DFT results

r²SCAN+rVV10 predicts that C16H12O (space group P-1) has an average volume per atom of 9.1 A^3/atom.